Formula; Symmetry; System; Functional; Remark; Result
triclinic Ge₈H₂₄N₆NiO₄; #2; -; MN15-L; -; net magnetic moment μ 0.0 μB per atom
Mn2IrCo2PdGa2; P-4m2; -; r²SCAN; -; E_f -0.4 eV atom⁻¹
monoclinic indium gallium arsenide (In₂GaAs₃); #12; under biaxial strain of -2% in the (001) plane; SevenNet-0 (machine-learned potential); doubtful: this method may have relaxed the cell to another structure than the given one; "strain energy E_s 5.056 meV per atom; mean in-plane stress σ_∥ (positive = tensile) -1.805 GPa"
orthorhombic Mg₄Te₃S; #38; -; PBEsol; -; mean atomic volume 32 Å3/atom
tetragonal intermetallic Ru₃CoNiCu₅; #99; pressure: 8 GPa; MACE-MPA-0 (machine-learned potential); -; mean atomic volume 12 Å3/atom
hexagonal intermetallic Ti₃Cu₂Ga₃; #189; -; r²SCAN; -; "crystal density 6.681 g/cm³; mean NN distance 2.579 Å; lattice parameter a 6.735 Å; lattice parameter c 3.036 Å; average Cu-site bond length (11 nearest neighbors) 2.660 Å"
TaCu3Al; Cmcm; -; PBEsol; -; computed energy gap 0.0 eV
tetragonal intermetallic Pt₂RhCo₄Ni; #123; -; PBEsol; -; mean atomic volume 12 Å3/atom
rhombohedral ruthenium germanide (Ru₃Ge₄); #166; -; SevenNet-l3i5 (machine-learned potential); -; E_f -0.1 eV atom⁻¹
monoclinic C₇H₇NO₂S₄; #14; pressure: 1 GPa; optB88-vdW; -; computed smallest valence-to-conduction band gap at the same k-point 1.324 eV
orthorhombic cadmium lead zinc oxide (CdPb₂ZnO₄); #44; pressure: 5 GPa; r²SCAN; -; effective mass of electrons 0.62 m_0
BiGaWO6; P312; -; HSE06; -; "elastic stiffness c44 67.97 GPa; ν_VRH 0.312; longitudinal wave speed c_L in a polycrystal 5.441 km s⁻¹; polycrystalline shear wave velocity 2.844 km s⁻¹; Debye temperature from elastic wave velocities 405.8 K"
monoclinic MnS₆F₂; #12; ferromagnetic (010) planes stacked antiferromagnetically; DD-r2SCANH; -; net magnetic moment μ 0.0 μB per atom
rhombohedral Sc₃Ra₂BaSi₃H₃; #146; -; r²SCAN; -; mean atomic volume 25 Å3/atom
orthorhombic intermetallic AgRu₂Al₃In; #38; +3.6% biaxial (001) strain at constant perpendicular cell length; r²SCAN; -; "mean NN distance 2.676 Å; distance from silver to the closest atom in its first coordination shell 2.765 Å; longest Ag–X distance (X = first-shell neighbor) 3.394 Å"
triclinic intermetallic La₂PdAuAg₄; #1; ordered, space group P1, 33% unlike pairs; PBEsol; -; "electronic DOS in a window of about ±0.4 eV centered on the Fermi energy 0.371 states/eV per atom; energy relative to the C2 ordering 2.796 meV per atom"
triclinic GaInZnSe₃Te; #1; [100] axis strained uniaxially by -2.4%; r²SCAN; -; computed energy gap 1.5 eV
hexagonal CuNiLaNaAs₂; #187; -; HSE06; -; mean atomic volume 20 Å3/atom
SrTiSb2; R-3m; -; HSE06; doubtful: it includes the strain energy of another functional's geometry; E_f -0.8 eV atom⁻¹
monoclinic Cd₆S₂SeTe₃; #8; under biaxial strain of +2% in the (001) plane; r²SCAN; -; effective mass of electrons 0.10 m_0
hexagonal cobalt nickel silicide (CoNiSi); #194; -; PBEsol; doubtful: the average over energy may be far from the value at the Fermi level itself, and can even change the other way; electronic DOS in a window of about ±0.2 eV centered on the Fermi energy 0.728 states/eV per atom
tetragonal beryllium gallium telluride (BeGa₂Te₄); #82; under biaxial strain of +1% in the (001) plane; PBEsol; -; mean atomic volume 28 Å3/atom
In4SnC2Se; P-6m2; -; PET-OMat-S (machine-learned potential); -; E_f 0.6 eV atom⁻¹
tetragonal intermetallic Fe₅Pt₄Mn; #123; -; PBEsol; -; "lattice parameter a 2.687 Å; lattice parameter c 18.24 Å; crystal density 14.05 g/cm³; mean NN distance 2.619 Å"